Task: estimate the PBEsol result for CsRbFe4As4 (space group Cmmm) (-3.6% biaxial strain in the (100) plane).
Answer: total DOS at the Fermi energy 0.880 states/eV per atom, spin polarisation in the vicinity of the Fermi level -65.85 % and maximum spin magnetic moment on a single atom 0.887 μ_B

Task: estimate the PBE result for Si2 Sr1 Zr1 (space group Amm2) (biaxially strained by -0.5% in the (001) plane).
Answer: total DOS at the Fermi energy 0.507 states/eV per atom and average band velocity magnitude at E$_F$ 4.040 10⁵ m/s

Task: estimate the PBE+D3(BJ) result for ordered Ga$_2$Se$_{1.5}$Te$_{1.5}$ (space group Cm).
Answer: total DOS at the Fermi energy 0.264 states/eV per atom

Q: What does r2SCAN give for a nanosheet of NbS$_2$ (niobium disulfide) (both in-plane lattice constants changed by +2%)?
A: The total DOS at the Fermi energy is 1.094 states/eV per atom, the strain energy is 11.61 meV atom⁻¹ and the mean normal membrane stress (tension positive) is 2.874 N/m.

Q: What does LDA give for bcc molybdenum?
A: The total DOS at the Fermi energy is 0.609 states/eV per atom and the average band velocity magnitude at E$_F$ is 7.964 10⁵ m/s.

Task: estimate the PBEsol result for ordered HgTe$_{0.5}$S$_{0.5}$ (space group R$\bar{3}$m).
Answer: total DOS at the Fermi energy 0.542 states/eV per atom and average band velocity magnitude at E$_F$ 7.514 10⁵ m/s

Task: estimate the PBE result for Cu1 H4 Sb1 (space group Cmmm).
Answer: total DOS at the Fermi energy 0.200 states/eV per atom

Q: What does LDA+SOC give for TiMoTe4 (space group P-6m2) (at 6 GPa)?
A: The total DOS at the Fermi energy is 0.384 states/eV per atom.

Q: What does PBEsol give for ordered Ge$_{0.25}$Sn$_{0.375}$Si$_{0.375}$ (space group R3m)?
A: The total DOS at the Fermi energy is 0.037 states/eV per atom.

Task: estimate the r2SCAN result for CoNi3Si4 (space group Pm).
Answer: total DOS at the Fermi energy 0.238 states/eV per atom

Task: estimate the PBE result for Ti$_2$CGe MAX phase (space group P6$_3$/mmc) (under uniaxial strain of -2.25% in the [0001] direction) (remark: doubtful).
Answer: total DOS at the Fermi energy 0.393 states/eV per atom

Q: What does r2SCAN+rVV10 give for Ti1 W1 (space group Cmmm)?
A: The total DOS at the Fermi energy is 1.380 states/eV per atom and the average band velocity magnitude at E$_F$ is 4.133 10⁵ m/s.

Task: estimate the PBE result for GdCu5 (space group P6/mmm) (+2% biaxial strain in the (0001) plane, other dimensions held).
Answer: total DOS at the Fermi energy 0.659 states/eV per atom and spin polarisation in the vicinity of the Fermi level 5.70 %

Task: estimate the r2SCAN+rVV10 result for Ge2 Pb1 Si1 (space group P3m1) (shear strain of +2.4% between the [11$\bar{2}$0] and [1$\bar{1}$00] directions).
Answer: total DOS at the Fermi energy 0.096 states/eV per atom

Q: What does PBEsol give for Ge1 Ti1 (space group P4/nmm)?
A: The total DOS at the Fermi energy is 0.620 states/eV per atom and the average band velocity magnitude at E$_F$ is 4.477 10⁵ m/s.

Task: estimate the PBEsol result for MoSi$_2$ (molybdenum disilicide) (space group Fm$\bar{3}$m).
Answer: total DOS at the Fermi energy 0.749 states/eV per atom, average band velocity magnitude at E$_F$ 4.287 10⁵ m/s and relative energy vs. the P6222 polymorph 866.8 meV atom⁻¹

Task: estimate the LAK result for Cd1 In1 (space group Pm$\bar{3}$m).
Answer: total DOS at the Fermi energy 0.433 states/eV per atom and average band velocity magnitude at E$_F$ 14.69 10⁵ m/s

Task: estimate the r2SCAN result for Co3 Fe5 Ni2 (space group Cmmm).
Answer: total DOS at the Fermi energy 0.863 states/eV per atom, spin polarisation in the vicinity of the Fermi level -71.45 % and maximum spin magnetic moment on a single atom 3.099 μ_B

Task: estimate the PBEsol result for a nanosheet of Br4 Cd1 Fe1.
Answer: total DOS at the Fermi energy 0.775 states/eV per atom, spin polarisation in the vicinity of the Fermi level -100 % and maximum spin magnetic moment on a single atom 3.447 μ_B

Task: estimate the LAK result for ordered Nb$_{0.5}$Ta$_{0.5}$ (space group Cmmm).
Answer: total DOS at the Fermi energy 1.394 states/eV per atom and average band velocity magnitude at E$_F$ 5.317 10⁵ m/s

Task: estimate the vdW-DF-cx result for Au4 P4 Pb1 Sn1 (space group Amm2) (at 4 GPa).
Answer: total DOS at the Fermi energy 0.344 states/eV per atom

Task: estimate the PBEsol result for bcc niobium.
Answer: total DOS at the Fermi energy 1.488 states/eV per atom and average band velocity magnitude at E$_F$ 5.959 10⁵ m/s

Task: estimate the PBEsol result for Al2 Pd1 Ru1 (space group P4/mmm).
Answer: total DOS at the Fermi energy 0.201 states/eV per atom and average band velocity magnitude at E$_F$ 7.701 10⁵ m/s

Q: What does AM05 give for Co1 Mn1 Ni6 (space group P4/mmm) (biaxially strained by -1.6% in the (001) plane)?
A: The total DOS at the Fermi energy is 1.192 states/eV per atom, the spin polarisation in the vicinity of the Fermi level is -63.08 % and the maximum spin magnetic moment on a single atom is 3.016 μ_B.

Task: estimate the r2SCAN result for C2 Ga1 Pb1 Y6 (space group P4/mmm).
Answer: total DOS at the Fermi energy 0.301 states/eV per atom

Task: estimate the RPBE result for Cr1 N4 Nb3 (space group Imm2) (biaxially strained by -1% in the (010) plane).
Answer: total DOS at the Fermi energy 0.356 states/eV per atom

Task: estimate the r2SCAN result for Pt (platinum) (space group Fm$\bar{3}$m).
Answer: total DOS at the Fermi energy 1.972 states/eV per atom and average band velocity magnitude at E$_F$ 4.047 10⁵ m/s

Q: What does r2SCAN give for LaN (space group Fm-3m) (on the lattice of PrN)?
A: The total DOS at the Fermi energy is 0.213 states/eV per atom and the average band velocity magnitude at E$_F$ is 3.307 10⁵ m/s.

Q: What does rSCAN give for MoN (space group P63/mmc) (+1% biaxial strain in the (0001) plane)?
A: The total DOS at the Fermi energy is 0.356 states/eV per atom.

Task: estimate the vdW-DF-C09 result for Mn6IrPt (space group P-6m2) (+1.5% biaxial strain in the (0001) plane, other dimensions held).
Answer: total DOS at the Fermi energy 0.774 states/eV per atom

Task: estimate the PBE result for Co1 Cu1 Ni1 Pt1 (space group Pmmm) (biaxially strained by +1.5% in the (100) plane).
Answer: total DOS at the Fermi energy 1.248 states/eV per atom, average band velocity magnitude at E$_F$ 2.617 10⁵ m/s, spin polarisation in the vicinity of the Fermi level -67.76 % and maximum spin magnetic moment on a single atom 1.799 μ_B

Q: What does WC give for InGaNAs (space group R3m)?
A: The total DOS at the Fermi energy is 0.116 states/eV per atom.